Al2In3AsSb4 in No. 160, (0001) in-plane biaxial strain of -0.5% / B1WC / calculated bandgap 0.37 eV
HgCd3Se2Te2 in No. 156 / AM05 / formation enthalpy -0.41 eV atom⁻¹
PtHfS3Se in No. 8 / rVV10 / compression modulus 38 GPa
NbTa3C2N2 in No. 25 / PET-OMat-S (machine-learned potential) / formation enthalpy -0.74 eV atom⁻¹
Cd4ZnSe5 in No. 82 / HSE06 / calculated minimum direct band gap 1.602 eV
MgAgGaTe3 in Cm / r2SCAN / lattice parameter along the a axis 14.82 angstrom / b lattice parameter 4.439 angstrom / c lattice constant 6.433 angstrom / crystal density 5.083 g/cc / average nearest-neighbour interatomic distance 2.674 angstrom / lattice angle β of the conventional cell 115.5 degrees
InTlCaCl4 in No. 8 / PBEsol / orientationally averaged effective hole mass (harmonic average) 1.659 m0 / highest Γ-point phonon frequency of the simulation cell 238.8 cm⁻¹
BAl3P3As in No. 25 / BEEF-vdW / orientationally averaged effective hole mass (harmonic average) 0.326 m0
PbB2ZrS6 in R-3 / SevenNet-l3i5 (machine-learned potential) / Voigt–Reuss–Hill shear modulus 17.06 GPa / E_VRH 45.20 GPa / C11 87.01 GPa / C12 37.92 GPa / C13 30.58 GPa / C33 43.78 GPa
Mo2Si in No. 139 / PBEsol / calculated bandgap 0.00 eV
Ge2MnSe4 in No. 166, under an applied pressure of 3 GPa / HSE12s / calculated bandgap 0.00 eV
Ca4AsPO in I4mm / r2SCAN (remark: doubtful: two programs disagree under PBEsol) / orientationally averaged effective hole mass (harmonic average) 0.423 m0
ZrAl2O5 in No. 63 / MACE-MPA-0 (machine-learned potential) (remark: without LO-TO splitting) / highest-frequency Γ mode without LO–TO splitting 816 cm⁻¹
NiCo2W in No. 123 / PBEsol / softest optical mode frequency at q = 0 (negative if unstable) 137.2 cm⁻¹
Tl2VF4 in No. 139, (001) in-plane biaxial strain of +0.8% / HISS (remark: doubtful) / calculated bandgap 2.13 eV
Cs2KLa3Te6 in C2/m / PET-MAD-S 1.6 (machine-learned potential) / compression modulus 24 GPa
YVO4 in I41/amd / HSE06+BSE / binding energy of the lowest zero-momentum exciton 1.333 eV / excitation energy of the lowest-lying bright excitonic state 3.682 eV / BSE refractive index at 589 nm 2.071 [lab value: refractive index 1.97 (at 800 nm)]
GaPdYLa in No. 38 / r²SCAN+SOC / formation enthalpy -0.75 eV atom⁻¹
CuLaMg in No. 129 / r²SCAN+SOC / cell volume per atom 23.8 Å^3/atom
GaIn2Te3 in No. 164, (0001) in-plane biaxial strain of +1% / LDA / near-Fermi-level density of states (DOS, window half-width ≈ 0.2 eV) 0.402 states/eV per atom
digallium triselenide (Ga2Se3) in No. 8 / PBEsol / highest Γ-point phonon frequency of the simulation cell 301.5 cm⁻¹
InAl2Y6Mg3 in No. 71 / PET-OMAD-S (machine-learned potential) (remark: without LO-TO splitting) / highest-frequency Γ mode without LO–TO splitting 247 cm⁻¹
CrRb2F5 in No. 123 / r²SCAN+rVV10 / magnetic moment per atom 0.00 μB per atom
WTiNbSi6 in No. 3 / r2SCAN / mean Nb-site bond distance (CN = 10) 2.672 angstrom
LiNbO3-type zinc metastannate in No. 161, (11-20) in-plane biaxial strain of +3% / r²SCAN+D3(BJ)-ATM / softest optical mode frequency at q = 0 (negative if unstable) 97.11 cm⁻¹ / average high-frequency dielectric constant 4.436 / direction-averaged n(0) 2.106
AlCu2Hf in No. 194 / SevenNet-0 (machine-learned potential) / Voigt–Reuss–Hill shear modulus 35.26 GPa / E_VRH 98.08 GPa / C11 200.2 GPa / C12 142.3 GPa / C13 115.9 GPa / C33 200.4 GPa
LiIrTe2 in P-3m1 / r2SCAN / cell volume per atom 22.0 Å^3/atom
Li2CaOS in P4/mmm / LDA (VWN) / orientationally averaged effective hole mass (harmonic average) 0.722 m0
RhPdCa2 in No. 225 / r2SCAN / formation enthalpy -0.47 eV atom⁻¹
InYS3 in No. 8 / HSE06+D3(BJ) / highest Γ-point phonon frequency of the simulation cell 390.3 cm⁻¹
Sr2Ca4TeS5 in C2 / PET-MAD-S 1.6 (machine-learned potential) / cell volume per atom 26.1 Å^3/atom
Pd4ScHfMg2Sr2 in No. 21 / PET-OMat-S (machine-learned potential) / formation enthalpy -0.56 eV atom⁻¹